DFT results

HSE gives a neutral vacant selenium site (next to 1 Cd and 3 Zn) in ordered Cd0.4Zn0.6S0.2Se0.8 (space group C2, no. 5) (40 atoms/cell) a calculated largest E_g near the Fermi energy of 1.898 eV and a calculated occupied-unoccupied gap of 1.898 eV.
HSE predicts that F substituting for O (site 2 of 2) in LaYCu2O4 (space group P-3m1) (1 in 16) has a calculated largest E_g near the Fermi energy of 2.347 eV, a calculated occupied-unoccupied gap of 0.600 eV, a total magnetic moment per cell of 1 Bohr magnetons and a highest spin magnetic moment among all atomic sites of 0.205 Bohr magnetons.
GGA-PBEsol predicts that a neutral hydrogen interstitial defect in Zr6CI12 (space group R-3, no. 148) (38 atoms/cell) (remark: doubtful: the moment doesn't fit the electron count, so bands are partly filled on this k-mesh) has a calculated largest E_g near the Fermi energy of 0.492 eV and a calculated occupied-unoccupied gap of 0.000 eV.
HSE gives F substituting for O (2-fold site) in Al5N3O3 (space group Pmm2) (1 in 12) a calculated largest E_g near the Fermi energy of 5.098 eV and a calculated occupied-unoccupied gap of 0.000 eV.
B3LYP gives Sb substituting for Cd in CdZn4SeTe4 (space group Cm) (1 in 5) (remark: doubtful) a calculated largest E_g near the Fermi energy of 1.343 eV.
GGA-PBEsol predicts that a neutral vacant cadmium site (site 6 of 6) in Cd3STe2 (space group P3m1, no. 156) (48 atoms/cell) has a calculated largest E_g near the Fermi energy of 0.359 eV and a calculated occupied-unoccupied gap of 0.000 eV.
r2SCAN+D3(BJ) predicts that a neutral selenium antisite on the silver site in SrYAgSe3 (space group C2/m, no. 12) (36 atoms/cell) has a calculated largest E_g near the Fermi energy of 0.733 eV and a calculated occupied-unoccupied gap of 0.199 eV.
HSE gives Al substituting for Fe in Ba3CaFe2O9 (space group P-3m1) (1 in 4) (remark: doubtful: the k-mesh, or the interpolation on it, may be too coarse) a calculated largest E_g near the Fermi energy of 0.471 eV, a calculated occupied-unoccupied gap of 0.310 eV and a total magnetic moment per cell of 5 Bohr magnetons.